{"formula": "TiSi2(001) (Strukturbericht C54, clean surface)", "case": "surface Ti atom (bonded to 7 Si, and to Cl of the adsorbate; 0.1 Å above the adsorbate-free surface's top heavy atom) beside reacted AlCl3 (inserted into a surface bond), θ = 0.64 nm⁻²", "xc": "r²SCAN+rVV10", "remark": "the thin slab distorts; the surface is metastable, as it has a lower form; other products may be lower", "smallest bond length d(Ti–Si) [Å]": 2.56, "max. Ti-Si bond distance [Å]": 2.86, "Ti–Cl bond length to the adsorbate [Å]": 2.51}